{"formula": "CuF3", "sg": "C2/m", "xc": "PBEsol+DMFT", "max. long-lived d moment (PM state) [Bohr magnetons]": 1.799, "maximum instantaneous local moment of a d shell [Bohr magnetons]": 1.846}
{"formula": "Ni₂Co₃", "sg": "P4/mmm, no. 123", "case": "(110) in-plane biaxial strain of +0.75%", "xc": "PBEsol+DMFT", "max. long-lived d moment (PM state) [Bohr magnetons]": 1.057, "maximum instantaneous local moment of a d shell [Bohr magnetons]": 1.678, "quasiparticle mass renormalisation": 2.424}
{"formula": "MoTaCr₂C₄", "sg": "P2/m, no. 10", "xc": "PBEsol+DMFT", "max. long-lived d moment (PM state) [Bohr magnetons]": 1.537, "maximum instantaneous local moment of a d shell [Bohr magnetons]": 2.352}
{"formula": "PdCo₂La₆", "sg": "P-31m, no. 162", "case": "P-31m ordered phase, 67% dissimilar pairs", "xc": "PBEsol+DMFT", "max. long-lived d moment (PM state) [Bohr magnetons]": 0.023, "maximum instantaneous local moment of a d shell [Bohr magnetons]": 1.384, "quasiparticle mass renormalisation": 1.024}
{"formula": "A15 Mo3Al", "sg": "Pm-3n", "xc": "PBEsol+DMFT", "max. long-lived d moment (PM state) [Bohr magnetons]": 0.079, "maximum instantaneous local moment of a d shell [Bohr magnetons]": 1.756, "quasiparticle mass renormalisation": 1.105}
{"formula": "Fe₄Ni₃", "sg": "I4/mmm, no. 139", "xc": "PBEsol+DMFT", "max. long-lived d moment (PM state) [Bohr magnetons]": 2.083, "maximum instantaneous local moment of a d shell [Bohr magnetons]": 2.500}
{"formula": "Cu₃As₂O₈", "sg": "P-1, no. 2", "case": "uniaxial strain ε = -0.75% along [100]", "xc": "PBEsol+DMFT", "remark": "not the ground state", "max. long-lived d moment (PM state) [Bohr magnetons]": 0.901, "maximum instantaneous local moment of a d shell [Bohr magnetons]": 0.959}
{"formula": "CoNbTa₂Zr₂", "sg": "C2/m, no. 12", "xc": "PBEsol+DMFT", "max. long-lived d moment (PM state) [Bohr magnetons]": 0.163, "maximum instantaneous local moment of a d shell [Bohr magnetons]": 1.751, "quasiparticle mass renormalisation": 1.114}
{"formula": "NbCo3NiAg", "sg": "R3m", "xc": "PBEsol+DMFT", "max. long-lived d moment (PM state) [Bohr magnetons]": 0.446, "maximum instantaneous local moment of a d shell [Bohr magnetons]": 1.760, "quasiparticle mass renormalisation": 1.710}
{"formula": "Co₄RuW", "sg": "F-43m, no. 216", "xc": "PBEsol+DMFT", "max. long-lived d moment (PM state) [Bohr magnetons]": 0.443, "maximum instantaneous local moment of a d shell [Bohr magnetons]": 1.548, "quasiparticle mass renormalisation": 1.596}
{"formula": "Cu₅Ni₄", "sg": "I4/mmm, no. 139", "xc": "PBEsol+DMFT", "max. long-lived d moment (PM state) [Bohr magnetons]": 0.239, "maximum instantaneous local moment of a d shell [Bohr magnetons]": 0.996, "quasiparticle mass renormalisation": 1.897}
{"formula": "Y5CoAu4", "sg": "P4/mmm", "xc": "PBEsol+DMFT", "max. long-lived d moment (PM state) [Bohr magnetons]": 0.727, "maximum instantaneous local moment of a d shell [Bohr magnetons]": 1.586, "quasiparticle mass renormalisation": 1.527}
{"formula": "Rh2VAl", "sg": "Fm-3m", "xc": "PBEsol+DMFT", "max. long-lived d moment (PM state) [Bohr magnetons]": 1.118, "maximum instantaneous local moment of a d shell [Bohr magnetons]": 2.079, "quasiparticle mass renormalisation": 1.736}
{"formula": "NiIrMnCr", "sg": "Pmmm, no. 47", "xc": "PBEsol+DMFT", "remark": "not the ground state", "max. long-lived d moment (PM state) [Bohr magnetons]": 1.280, "maximum instantaneous local moment of a d shell [Bohr magnetons]": 2.382, "quasiparticle mass renormalisation": 2.039}
{"formula": "Ni₆PdIr₂Fe₃", "sg": "Pmm2, no. 25", "xc": "PBEsol+DMFT", "max. long-lived d moment (PM state) [Bohr magnetons]": 2.620, "maximum instantaneous local moment of a d shell [Bohr magnetons]": 2.809}
{"formula": "ScNiCoGe", "sg": "F-43m", "case": "at 15 GPa", "xc": "PBEsol+DMFT", "max. long-lived d moment (PM state) [Bohr magnetons]": 0.384, "maximum instantaneous local moment of a d shell [Bohr magnetons]": 1.399, "quasiparticle mass renormalisation": 1.515}
{"formula": "NiBaO₃", "sg": "Pm-3m, no. 221", "xc": "PBEsol+DMFT", "max. long-lived d moment (PM state) [Bohr magnetons]": 0.141, "maximum instantaneous local moment of a d shell [Bohr magnetons]": 1.249, "quasiparticle mass renormalisation": 1.193}
{"formula": "paramontroseite VO₂", "sg": "Pnma, no. 62", "case": "(010) in-plane biaxial strain of -1.6%", "xc": "PBEsol+DMFT", "max. long-lived d moment (PM state) [Bohr magnetons]": 0.699, "maximum instantaneous local moment of a d shell [Bohr magnetons]": 1.586, "quasiparticle mass renormalisation": 2.113}
{"formula": "CuCoP", "sg": "F-43m, no. 216", "xc": "PBEsol+DMFT", "max. long-lived d moment (PM state) [Bohr magnetons]": 0.264, "maximum instantaneous local moment of a d shell [Bohr magnetons]": 1.417, "quasiparticle mass renormalisation": 1.381}
{"formula": "FeNiTe", "sg": "P-3m1", "xc": "PBEsol+DMFT", "max. long-lived d moment (PM state) [Bohr magnetons]": 2.270, "maximum instantaneous local moment of a d shell [Bohr magnetons]": 2.570}
{"formula": "Cu2MnSiSSe3", "sg": "Cm", "xc": "PBEsol+DMFT", "max. long-lived d moment (PM state) [Bohr magnetons]": 4.797, "maximum instantaneous local moment of a d shell [Bohr magnetons]": 4.819}
{"formula": "PtPdMo", "sg": "Cmmm, no. 65", "xc": "PBEsol+DMFT", "max. long-lived d moment (PM state) [Bohr magnetons]": 0.138, "maximum instantaneous local moment of a d shell [Bohr magnetons]": 1.791, "quasiparticle mass renormalisation": 1.098}
{"formula": "CoNi2Se4", "sg": "C2/m", "xc": "PBEsol+DMFT", "max. long-lived d moment (PM state) [Bohr magnetons]": 0.241, "maximum instantaneous local moment of a d shell [Bohr magnetons]": 1.431, "quasiparticle mass renormalisation": 1.365}
{"formula": "InNi₄Pt", "sg": "P-6m2, no. 187", "xc": "PBEsol+DMFT", "max. long-lived d moment (PM state) [Bohr magnetons]": 0.273, "maximum instantaneous local moment of a d shell [Bohr magnetons]": 1.034, "quasiparticle mass renormalisation": 1.841}
{"formula": "Ni₃PtPdCo₃", "sg": "Fmmm, no. 69", "xc": "PBEsol+DMFT", "max. long-lived d moment (PM state) [Bohr magnetons]": 1.530, "maximum instantaneous local moment of a d shell [Bohr magnetons]": 1.860, "quasiparticle mass renormalisation": 3.630}
{"formula": "FeCu7", "sg": "Fm-3m", "case": "on the lattice of FeIr7", "xc": "PBEsol+DMFT", "max. long-lived d moment (PM state) [Bohr magnetons]": 2.698, "maximum instantaneous local moment of a d shell [Bohr magnetons]": 2.807}
{"formula": "Ti₅Si", "sg": "R32, no. 155", "case": "external pressure of 5 GPa", "xc": "PBEsol+DMFT", "max. long-lived d moment (PM state) [Bohr magnetons]": 0.163, "maximum instantaneous local moment of a d shell [Bohr magnetons]": 1.664, "quasiparticle mass renormalisation": 1.190}
{"formula": "CoMnP", "sg": "P4/nmm, no. 129", "xc": "PBEsol+DMFT", "max. long-lived d moment (PM state) [Bohr magnetons]": 2.389, "maximum instantaneous local moment of a d shell [Bohr magnetons]": 2.865}
{"formula": "FeMnGe", "sg": "Pmmn, no. 59", "case": "(001) in-plane biaxial strain of +0.8%", "xc": "PBEsol+DMFT", "max. long-lived d moment (PM state) [Bohr magnetons]": 2.773, "maximum instantaneous local moment of a d shell [Bohr magnetons]": 3.120}
{"formula": "C14H16Cu2N8S4", "sg": "P-1", "case": "at 0.5 GPa", "xc": "PBEsol+DMFT", "max. long-lived d moment (PM state) [Bohr magnetons]": 0.107, "maximum instantaneous local moment of a d shell [Bohr magnetons]": 0.431}
{"formula": "Pt₆MnFe₅", "sg": "Immm, no. 71", "xc": "PBEsol+DMFT", "remark": "not the ground state", "max. long-lived d moment (PM state) [Bohr magnetons]": 3.691, "maximum instantaneous local moment of a d shell [Bohr magnetons]": 3.839}
{"formula": "Ni₉Mn₂Hf", "sg": "I4/mmm, no. 139", "case": "I4/mmm ordered phase, 67% dissimilar pairs", "xc": "PBEsol+DMFT", "max. long-lived d moment (PM state) [Bohr magnetons]": 3.511, "maximum instantaneous local moment of a d shell [Bohr magnetons]": 3.678}